CsAsH2 (#59) by r2SCAN+rVV10 -> formation energy -0.32 eV/atom
Rb2BaCdBi2 (#26) by r2SCAN+rVV10 -> formation energy -0.69 eV/atom
Eu5Sn2As6 (#55) by r2SCAN+rVV10 -> formation energy -1.11 eV/atom
Pt3Au (#166) by r2SCAN -> formation energy 0.03 eV/atom
Fe2Ni6Ir (C2/m) by r2SCAN -> formation energy -0.07 eV/atom
AgCdTeBr (R3m) by r2SCAN+rVV10 -> formation energy -0.44 eV/atom
Ba2CrTiO6 (#139) by r2SCAN+U -> formation energy -2.97 eV/atom
Cs4SnSiSe6 (Cm) by r2SCAN+rVV10 -> formation energy -1.15 eV/atom
Sr3PrRhO6 (#167) by r2SCAN -> formation energy -2.71 eV/atom
Ca2Fe2Si2N (#12) by r2SCAN -> formation energy -0.58 eV/atom
La2CoPN (#11) by r2SCAN -> formation energy -1.20 eV/atom
Ba2MgCu3Sb4 (#115) by r2SCAN+rVV10 -> formation energy -0.64 eV/atom
Fe3AlSi2 (P4/mmm) by r2SCAN -> formation energy -0.27 eV/atom
CoNiB (#43) by r2SCAN -> formation energy -0.12 eV/atom
ThHfN2Te (#11) by r2SCAN -> formation energy -1.85 eV/atom
Ca2Ag3GaSn4 (#115) by r2SCAN -> formation energy -0.30 eV/atom
Ir3PdSi4 (#6) by r2SCAN -> formation energy -0.72 eV/atom
Sc2ZnSn2 (#127) by r2SCAN -> formation energy -0.45 eV/atom
Nb6RhGa (#200) by r2SCAN -> formation energy -0.29 eV/atom
HfIn3 (#139) by r2SCAN -> formation energy -0.18 eV/atom
Ba3La2UN6 (#12) by r2SCAN -> formation energy -1.26 eV/atom
La6RhPt2 (#14) by r2SCAN -> formation energy -0.79 eV/atom
La3Zr7Ir4 (#12) by r2SCAN -> formation energy -0.57 eV/atom
ThMgGe2 (I4/mmm) by r2SCAN -> formation energy -0.59 eV/atom
TlNiP3O9 (#146) by r2SCAN+U -> formation energy -2.18 eV/atom
Y5Zr4 (#139) by r2SCAN -> formation energy 0.15 eV/atom
Hf2Co3Ni4 (#69) by r2SCAN -> formation energy -0.34 eV/atom
Mn6GeSi (P4/mmm) by r2SCAN -> formation energy -0.22 eV/atom
TlGe2VBr8 (#147) by r2SCAN+U+rVV10 -> formation energy -0.77 eV/atom
Hf2Ni2InSb (#6) by r2SCAN -> formation energy -0.62 eV/atom
ScNiRuIn (#47) by r2SCAN -> formation energy -0.45 eV/atom
Na2CaNpCl8 (#10) by r2SCAN+U -> formation energy -2.23 eV/atom